Compound	Space group	Case	Functional	Result
Ba-Mn-Ga compound BaMnGa3	No. 221	-	r²SCAN	states at the Fermi level 0.089 per eV per atom
Mn-Pt-Zn compound Mn2Pt6Zn	No. 136	-	r²SCAN	volume 15 Å³/atom
K6Be4O(CO3)6	No. 148	-	r2SCAN shifted to the HSE06 gap	refractive index at long wavelengths 1.50; electronic permittivity 2.24; refractive index at 589 nm 1.51; birefringence at long wavelengths 0.012; birefringence at 589 nm 0.012; Abbe number 70
CsRbCdBr4 (cesium rubidium cadmium bromide)	No. 40	-	r2SCAN+rVV10	electron mass (along c) 0.46 m_e; electron mass (along a) 0.48 m_e; electron mass (along b) 0.50 m_e
Ac2Be2SiO7	No. 113	-	r2SCAN shifted to the HSE06 gap	onset of direct absorption at 1 per μm 6.37 eV; calculated onset above band gap 0.51 eV; onset of direct absorption at 10 per μm 7.51 eV; direct absorption at 589 nm 0.00 per μm; efficiency of an ideal solar cell 0.5 μm thick by direct absorption 0.0 %
MnGeS3	No. 14	-	r2SCAN+rVV10	bulk modulus 20 GPa
BiAlIrO6	P-31c	193Ir Mössbauer spectrum	r²SCAN	isomer shift against Ir metal (Ir) 0.69 mm/s
Y-Rh-Sn compound YRhSn3	No. 107	-	r²SCAN	nearest neighbours (Rh–Sn) 2.50 Å; nearest neighbours (Y–Sn) 3.38 Å
Fe2As3 (iron arsenide)	No. 167	-	r²SCAN	volume 16 Å³/atom
C18H15BrF3NO	P1	-	r2SCAN+rVV10 shifted to the HSE06 gap	refractive index at long wavelengths 1.74; electronic permittivity 3.01; refractive index at 589 nm 1.78; birefringence at long wavelengths 0.276; birefringence at 589 nm 0.315; Abbe number 24
Sc-Ru-Ir compound Sc3RuIr2	No. 164	-	r²SCAN	absorption of a small sphere in water (400 to 700 nm) 19 μm²/μm³; absorption of a small sphere in water (700 to 1350 nm) 5.3 μm²/μm³
cubic Laves phase PuPt2	-	-	r²SCAN	site moments (Pu) 5.04 μB; site moments (Pt) -0.10 μB
Rb2AgBr2Cl2	No. 25	-	HSE	calculated least direct gap 1.48 eV
CsRbIn2I8 (cesium rubidium indium iodide)	No. 148	-	r2SCAN + spin-orbit coupling	r2SCAN gap with the coupling 2.65 eV
CdI2-type vanadium(II) chloride	No. 164	-	r2SCAN+U+rVV10	largest spin moment within a sphere 2.47 μB
Fe-Pd-Al compound FePd3Al4	No. 123	-	r²SCAN	states at the Fermi level 0.35 per eV per atom